Computed values

[DFT (r2SCAN)] O vacancy with added Cl near the amorphous HfO2/amorphous SiO2 interface, 2.7 Å into the a-HfO2 from interface 1 (remark: one site in one model; the glass itself may hold the carrier; involves a charge at which the stack's own anions bond to each other; the same calculation in HSE06 missed its lab check): (+3/+1) charge transition level above the a-HfO2 VBM = 0.00 eV